First-principles data

r2SCAN+rVV10 predicts that a neutral Ga vacancy in tetragonal Sc2CoGa (P4/mmm) (32-atom cell) has an electronic DOS in a window of about ±0.4 eV centered on the Fermi energy of 0.459 states/eV per atom, a degree of spin polarisation around E_F of 18.33 %, a net spin magnetic moment per cell of 5.829 Bohr magnetons and a maximum site-projected spin moment of 1.523 Bohr magnetons.

SCAN+rVV10 gives Al3GaSe2S2 (Cm) a CBM effective mass of 0.55 m₀.

r2SCAN+D3(BJ)-ATM gives the (100) surface of Zr2PdH2 (I4/mmm) (9.5 Å film) a vacuum work function of 3.73 eV.

LDA predicts that neutral interstitial F in trigonal Bi2InSb3Te9 (P3m1) (45-atom cell) (remark: doubtful) has a net spin magnetic moment per cell of 0.001 Bohr magnetons and a maximum site-projected spin moment of 0.000 Bohr magnetons.

PBEsol predicts that a neutral Ga vacancy (site 1 of 2) in triclinic MnGa2S3Te (P1) (35-atom cell) has a theoretical largest spacing between adjacent energy levels near the Fermi level of 0.300 eV and a theoretical HOMO-LUMO energy gap ΔE_HL of 0.000 eV.

HSE06 gives tetragonal Mg2Ag2In (100) (P4/mbm) (3.8 Å film) (remark: doubtful) an electronic DOS in a window of about ±0.2 eV centered on the Fermi energy of 0.416 states/eV per atom.

PBEsol gives a neutral Ni vacancy in Zr2RhNiCu2In2 (P-4m2) (32-atom cell, from the pure elements) an E_form of 1.21 eV.

r2SCAN gives a (001) surface slab of MnBiSe2Br (about 13 Å thick, with As for the outermost Bi) a net spin moment of 1.00 μB/atom.

PBEsol gives tetragonal KLaFe2O6 (P4/mmm) (remark: doubtful) a degree of spin polarisation around E_F of -32.57 %.

r2SCAN gives Ag substituting for Ru in Nb6RuAu (Pm-3) (1 in 4) a substitutional energy of 1.83 eV.

HISS gives rhombohedral Zr6Ti12O (R-3m) an electronic DOS in a window of about ±0.4 eV centered on the Fermi energy of 0.632 states/eV per atom.

PBEsol gives tetragonal SrCuPtGe2 (100) (I-4m2) (10.7 Å film) a vacuum work function of 3.86 eV.

PET-OMat-S (machine-learned potential) predicts that a neutral Cl vacancy in monoclinic Rb2ThCl2I4 (C2/m) (36-atom cell, from the pure elements) has an E_form of 3.60 eV.

r2SCAN+D3(BJ) predicts that neutral interstitial S in rhombohedral ordered In0.25Ga0.75S (R3m) (32-atom cell) has a displacement d_max of the most displaced host atom of 0.867 Å.

PET-OMat-S (machine-learned potential) predicts that a neutral Zr-on-Hf antisite in cubic ordered Hf0.5Zr0.5Cr2 (F-43m) (24-atom cell, from the pure elements) has an E_form of 0.19 eV.

AM05 predicts that Pd replacing Si in hexagonal Co3Si (P63/mmc) (1 in 6) has an electronic DOS in a window of about ±0.4 eV centered on the Fermi energy of 1.309 states/eV per atom, a degree of spin polarisation around E_F of -53.56 %, a net spin magnetic moment per cell of 20.97 Bohr magnetons and a maximum site-projected spin moment of 1.217 Bohr magnetons.